Calculated properties

Task: estimate the r²SCAN+U result for orthorhombic AsCaFeO5 [P2_12_12_1].
Answer: density ρ 4.15 g/cm^3 and ΔE vs. competing phases 49 meV/atom

Q: What does r2SCAN meta-GGA give for La3Pd2Al9 [Imm2]?
A: The heat of formation is -0.6 eV per atom.

Q: What does r2SCAN meta-GGA give for a (310)-oriented surface of cubic Er2MgSe4 [Fd-3m] (remark: on (310), next to Er and Se)?
A: The Ea(H2* dissociation, r2SCAN) is 0.70 eV, the activation barrier Ea for dissociative adsorption of H2(g) calculated with the r2SCAN functional is 0.473 eV, the E_ads(dissociated H2, adjacent fragments, r2SCAN) is 0.28 eV and the ETS for H2 dissociation in r2SCAN is 0.47 eV.

Q: What does r2SCAN meta-GGA give for a (210)-oriented surface of orthorhombic NPSc3 [Pnma]?
A: The surface formation energy is 1.7 J/m2.

Task: estimate the r2SCAN meta-GGA result for rhombohedral AsBi3Se3 [R3m].
Answer: density ρ 7.49 g/cm^3, ΔE vs. competing phases 21 meV/atom and cohesion energy 2.76 eV per atom

Task: estimate the r2SCAN meta-GGA result for rhombohedral Fe4GeMn2Si [R-3m].
Answer: compression modulus 144 GPa

Q: What does r2SCAN meta-GGA give for cubic Nb6PdRh [Pm-3]?
A: The heat of formation is -0.2 eV per atom.

Q: What does HSE06 hybrid DFT give for orthorhombic Mg5SSe4 [Immm]?
A: The theoretical minimum direct band gap is 2.69 eV, the density ρ is 3.93 g/cm^3 and the ΔE vs. competing phases is 21 meV/atom.